Ir4MgCd2Si (Amm2) by r2SCAN-L (remark: doubtful: it includes the strain energy of another functional's geometry) → energy of mixing ΔE_mix (reference states: Ir₄Cd₃Si and Ir₄Mg₃Si, both in space group I4/mmm) -6.673 meV atom⁻¹
Ir₈Mg₅CdSi₂ (Amm2) by r2SCAN+SOC (remark: doubtful: it includes the strain energy of another functional's geometry) → energy of mixing ΔE_mix (reference states: Ir₄Cd₃Si and Ir₄Mg₃Si, both in space group I4/mmm) -9.133 meV atom⁻¹